NaLaTi2O6 (space group Fm-3m), at 6 GPa / r²SCAN / unit-cell parameter a: 7.676 Å / density: 5.192 g/cm³ / mean NN distance: 2.078 Å / min. O–1NN distance: 1.919 Å / maximum first-shell bond length around oxygen: 1.919 Å / volumetric change: -2.808 %
orthorhombic scandium tantalum oxide (Sc₃TaO₇) (space group C222₁, #20), +1% (001) biaxial strain / PBE / unit-cell parameter a: 7.378 Å / lattice parameter b: 10.20 Å / c: 7.095 Å / density: 5.320 g/cm³ / mean NN distance: 2.033 Å / min. Ta–1NN distance: 1.909 Å
rhombohedral Bi₂Sb₂S₃Se₃ (space group R3m, #160), 1 GPa / PBE+D3(BJ) / unit-cell parameter a: 3.996 Å / c: 54.76 Å / density: 6.544 g/cm³ / mean NN distance: 2.777 Å / min. Sb–1NN distance: 2.678 Å / maximum first-shell bond length around antimony: 2.960 Å
In4Al2B2Sb3As5 (space group Amm2) / r²SCAN / unit-cell parameter a: 8.152 Å / lattice parameter b: 8.219 Å / c: 11.96 Å / density: 5.280 g/cm³ / mean NN distance: 2.381 Å
CoPtNi2Si4 (space group Pm) / PBE / unit-cell parameter a: 5.236 Å / lattice parameter b: 3.382 Å / c: 5.826 Å / density: 7.788 g/cm³ / mean NN distance: 2.313 Å / conventional-cell β: 90.14 °
Zr2N (space group P42/mnm), +1.2% uniaxial strain along [001] / r²SCAN / unit-cell parameter a: 5.401 Å / c: 3.344 Å / density: 6.689 g/cm³ / mean NN distance: 2.263 Å / min. N–1NN distance: 2.263 Å / maximum first-shell bond length around nitrogen: 2.284 Å
Hf3Nb3C5 (space group Cm), -3% biaxial strain in the (100) plane / PBE / unit-cell parameter a: 5.680 Å / lattice parameter b: 9.360 Å / c: 5.425 Å / density: 10.62 g/cm³ / mean NN distance: 2.150 Å / min. Nb–1NN distance: 2.103 Å
rock-salt TiC, 4 GPa / r²SCAN / unit-cell parameter a: 4.312 Å / density: 4.962 g/cm³ / mean NN distance: 2.156 Å / min. C–1NN distance: 2.156 Å / maximum first-shell bond length around carbon: 2.156 Å / volumetric change: -1.478 % [experiment: TiC (cubic, Fm-3m) at ambient pressure: density 4.93 g/cm³ (293 K); TiC (face-centred cubic, Fm-3m) at ambient pressure: a = 4.328 Å]
trigonal copper zinc tin oxide (Cu₂ZnSnO₄) (space group P3̄m1, #164) / PBEsol / unit-cell parameter a: 3.233 Å / c: 11.48 Å / density: 5.995 g/cm³ / mean NN distance: 1.894 Å / min. Zn–1NN distance: 2.107 Å / maximum first-shell bond length around zinc: 2.107 Å
tetragonal HfZrSi₂O₈ (space group I4̄m2, #119) / PBEsol / unit-cell parameter a: 6.599 Å / c: 5.971 Å / density: 5.796 g/cm³ / mean NN distance: 1.712 Å / min. O–1NN distance: 1.630 Å / maximum first-shell bond length around oxygen: 1.631 Å
tetragonal lutetium cobalt germanide (LuCo₄Ge₂) (space group P4₂/mnm, #136) / PBE / unit-cell parameter a: 7.195 Å / c: 3.686 Å [experiment: a = 7.199, c = 3.735 Å (ZrFe4Si2 type)]
GaAl2PAs2 (space group P3m1) / PBEsol / unit-cell parameter a: 3.961 Å / c: 9.706 Å / density: 3.833 g/cm³ / mean NN distance: 2.407 Å / min. P–1NN distance: 2.363 Å / maximum first-shell bond length around phosphorus: 2.402 Å